crystal  system  method  remark  result
B and Y co-doped wurtzite AlN (8.33% and 8.33% of cation sites, respectively)  zero stress, single Al<sub>40</sub>B<sub>4</sub>Y<sub>4</sub>N<sub>48</sub> SQS, homogeneous polarization switching via the nonpolar h-BN-like phase  r2SCAN+rVV10  -  spontaneous polarization P<sub>s</sub> (half the switched charge along c) 131.2 μC/cm²; average anion displacement relative to the cations 1.164 angstrom; Z* of an anion averaged over its travel -2.97 e
gallium-doped wurtzite Zn<sub>0.67</sub>Mg<sub>0.33</sub>O (4.17% of the cation sites) with 2.08% compensating cation vacancies  zero stress, single Zn<sub>29</sub>Mg<sub>16</sub>Ga<sub>2</sub>O<sub>48</sub> SQS, homogeneous polarization switching via the nonpolar h-BN-like phase  r2SCAN+rVV10  -  spontaneous polarization P<sub>s</sub> (half the switched charge along c) 81.3 μC/cm²; average anion displacement relative to the cations 1.181 angstrom; Z* of an anion averaged over its travel -2.01 e
polar orthorhombic (Pca21) Hf0.5Zr0.5O2  (011) film at +3% biaxial strain, one quasi-random Hf16Zr16O64 cell, uniform polarization reversal through the tetragonal structure  LDA  not checked against measurements; the tetragonal structure is distorted  spontaneous polarization P<sub>s</sub> (half the switched charge along c) 49.1 μC/cm²